DFT results

1. Ge(100)-(2×1):H with one H on each dimer atom, etch step (*Ge)2(*GeH)GeBr + Br(g) → (*Ge)2GeBr2 + *GeH• (Br• breaking the Ge-Ge dimer bond), surface area of 1.28 nm² per cell: r2SCAN+rVV10 Ge-Br distance of the newly formed bond in the product 2.39 angstrom